Computed values

| crystal | case | theory | remark | result |
|---|---|---|---|---|
| atomistic model 3 of SiO₂ on the basal planes of 4H-SiC | model's only Si atom bonded to three C and one H in the 4H-SiC in a stack | PBEsol on HSE06 geometries | atoms' shifts narrowly missed their lab check; one small model of the interface; the frozen core made Si's shifts 12% too large in test molecules | initial-state Si 2p binding-energy shift (relative to the mean line inside the 4H-SiC) -0.31 eV |
| the product complex of the gas-phase ligand exchange Ru(CH3)Cp(CO)2 + AlH3 → RuHCp(CO)2 + AlH2(CH3) | singlet | PW6B95-D3(BJ)//ωB97X-D3(BJ) | not checked against measurements | enthalpy at 298 K with respect to the infinitely separated reactants -131.1 kJ mol⁻¹ |